DFT results

[GGA-PBEsol] tetragonal CoIr₄Zn [P4/mmm], cell parameters taken from CoPt₄Zn: mean distance to the nearest neighbour = 2.664 Å, mean distance from the Ir site to its 12 nearest neighbours = 2.704 Å
[r²SCAN] Ti2TaNb5 [P42/mmc], on the lattice of Ti2TaMo5: mean distance to the nearest neighbour = 2.741 Å, mean distance from the Nb site to its 8 nearest neighbours = 2.744 Å
[r²SCAN] monoclinic Sn₄Cd₂S₃Te₃ [P2/m], cell parameters taken from Sn₄Ge₂S₃Te₃: mean distance to the nearest neighbour = 2.808 Å, mean distance from the Cd site to its 6 nearest neighbours = 2.975 Å
[r²SCAN] rutile VO₂, +1.12% shear, axes [110] and [001]: mean distance to the nearest neighbour = 1.906 Å, shortest distance from V to its first shell of neighbours = 1.903 Å, longest distance from V to its first shell of neighbours = 1.928 Å
[HSE06+D3] trigonal Bi₂S₂ICl [P3m1], cell parameters taken from Bi₂Se₂ICl: mean distance to the nearest neighbour = 2.852 Å, mean distance from the S site to its 3 nearest neighbours = 2.740 Å
[r²SCAN] monoclinic Mg₃Sc₂Co₂ [C2/m], uniaxial ε_[001] = -2.4%, ε⊥ = 0: mean distance to the nearest neighbour = 2.499 Å, shortest distance from Mg to its first shell of neighbours = 2.605 Å, longest distance from Mg to its first shell of neighbours = 3.315 Å
[r²SCAN] BaLa2N2 [I4/mmm], on the lattice of BaY2N2: mean distance to the nearest neighbour = 2.632 Å, mean distance from the La site to its 4 nearest neighbours = 2.383 Å
[r²SCAN] rhombohedral PtIn₂SnO₆ [R3], cell parameters taken from NiIn₂SnO₆: mean distance to the nearest neighbour = 2.065 Å, mean distance from the Pt site to its 6 nearest neighbours = 2.156 Å
[r²SCAN] MoSi2-type Cr₂Al, uniaxial ε_[001] = +1.5%, ε⊥ = 0: mean distance to the nearest neighbour = 2.450 Å, shortest distance from Al to its first shell of neighbours = 2.634 Å, longest distance from Al to its first shell of neighbours = 2.929 Å
[HSE] wurtzite InP [P6₃mc], +1.5% shear, axes [0001] and [11̄00]: mean distance to the nearest neighbour = 2.549 Å, shortest distance from P to its first shell of neighbours = 2.548 Å, longest distance from P to its first shell of neighbours = 2.560 Å
[r²SCAN] orthorhombic LiCoN [Pmn2₁], ε_biax = +4.5% in the (010) plane, all other strains zero: mean distance to the nearest neighbour = 1.909 Å, shortest distance from Li to its first shell of neighbours = 2.059 Å, longest distance from Li to its first shell of neighbours = 2.110 Å
[r²SCAN] tetragonal CuCdHgGaS₄ [I4̄], cell parameters taken from CuCdHgGaSe₄: mean distance to the nearest neighbour = 2.470 Å, mean distance from the S site to its 4 nearest neighbours = 2.551 Å
[GGA-PBEsol] hexagonal FeB₂ [P6/mmm], cell parameters taken from TaB₂: mean distance to the nearest neighbour = 1.997 Å, mean distance from the Fe site to its 12 nearest neighbours = 2.425 Å
[GGA-PBEsol] Au5CoCu4Bi2 [Cm], on the lattice of Ni5CoCu4Bi2: mean distance to the nearest neighbour = 2.489 Å, mean distance from the Au site to its first shell of neighbours = 2.643 Å
[HSE] orthorhombic Cd₂ZnSSe₂ [Cmc2₁], uniaxial ε_[100] = +2.4%, ε⊥ = 0: mean distance to the nearest neighbour = 2.483 Å, shortest distance from Se to its first shell of neighbours = 2.500 Å, longest distance from Se to its first shell of neighbours = 2.685 Å
[GGA-PBEsol] monoclinic Na₂NiSnO₄ [P2/m], magnetic ordering: 120° spiral: mean distance to the nearest neighbour = 2.155 Å
[GGA-PBEsol] tetragonal Zr₄Co₃NiSi₄ [I4̄2m], ε_biax = +1.5% in the (001) plane, all other strains zero: mean distance to the nearest neighbour = 2.508 Å, shortest distance from Co to its first shell of neighbours = 2.502 Å, longest distance from Co to its first shell of neighbours = 2.520 Å
[r²SCAN] Ti2Co3Ir [R-3m], +1.12% shear strain between [11-20] and [0001]: mean distance to the nearest neighbour = 2.492 Å, shortest distance from Ti to its first shell of neighbours = 2.749 Å, longest distance from Ti to its first shell of neighbours = 2.936 Å
[HSE06+D3] triclinic C₆H₈O₄ [P1], ε_biax = +3.6% in the (010) plane, all other strains zero: mean distance to the nearest neighbour = 1.093 Å, shortest distance from O to its first shell of neighbours = 0.972 Å, longest distance from O to its first shell of neighbours = 1.436 Å
[r²SCAN] hexagonal MoCo₃B₂ [P6/mmm], cell parameters taken from NbCo₃B₂: mean distance to the nearest neighbour = 2.139 Å, mean distance from the Mo site to its 20 nearest neighbours = 2.809 Å
[HSE] Rb3Cs3Cd6AsP5 [P31m], -2.25% uniaxial strain along [1-100], other dimensions held: mean distance to the nearest neighbour = 2.938 Å, shortest distance from Cs to its first shell of neighbours = 3.827 Å, longest distance from Cs to its first shell of neighbours = 3.917 Å
[r²SCAN] SrC6 [Pm-3m]: mean distance to the nearest neighbour = 1.540 Å, lattice constant a = 4.106 Å
[HSE] YIn3AlN5 [Imm2], on the lattice of ScIn3AlN5: mean distance to the nearest neighbour = 2.069 Å, mean distance from the Y site to its 4 nearest neighbours = 2.193 Å
[r²SCAN+D3(BJ)] monoclinic C₆F₄Br₂ [P2₁/c], cell parameters taken from C₆F₄I₂: mean distance to the nearest neighbour = 1.431 Å, mean distance from the Br site to its first shell of neighbours = 1.871 Å
[GGA-PBEsol] orthorhombic Ta₆CrOsRu₄ [Immm], cell parameters taken from V₆CrOsRu₄: mean distance to the nearest neighbour = 2.519 Å, mean distance from the Ta site to its 14 nearest neighbours = 2.733 Å
[HSE] orthorhombic RbZnAuTe₂ [Cmme], ε_biax = +2.4% in the (010) plane, all other strains zero: mean distance to the nearest neighbour = 2.902 Å, shortest distance from Au to its first shell of neighbours = 2.602 Å, longest distance from Au to its first shell of neighbours = 2.602 Å
[r²SCAN] tetragonal SrIr₂P₂ [I4/mmm], uniaxial ε_[110] = +3%, ε⊥ = 0: mean distance to the nearest neighbour = 2.555 Å, shortest distance from Sr to its first shell of neighbours = 3.280 Å, longest distance from Sr to its first shell of neighbours = 3.610 Å
[rev-vdW-DF2] monoclinic MnRhCl₆ [C2], up-up-down magnetic order: mean distance to the nearest neighbour = 2.322 Å
[r²SCAN] rhombohedral Ag₆SeO₆ [R3̄], ε_biax = +2% in the (112̄0) plane, all other strains zero: mean distance to the nearest neighbour = 2.001 Å, shortest distance from O to its first shell of neighbours = 1.846 Å, longest distance from O to its first shell of neighbours = 1.846 Å
[r²SCAN] tetragonal Na₃MoO₄ [I4̄2m], cell parameters taken from Na₃CrO₄: mean distance to the nearest neighbour = 1.982 Å, mean distance from the Mo site to its 4 nearest neighbours = 1.832 Å
[r²SCAN] monoclinic RePd₆Au₂ [C2/m], ε_biax = +1% in the (010) plane, all other strains zero: mean distance to the nearest neighbour = 2.739 Å, shortest distance from Pd to its first shell of neighbours = 2.721 Å, longest distance from Pd to its first shell of neighbours = 2.988 Å
[r²SCAN] CaNbO3 [Pm-3m], on the lattice of CaVO3: mean distance to the nearest neighbour = 2.047 Å, mean distance from the Nb site to its 6 nearest neighbours = 1.890 Å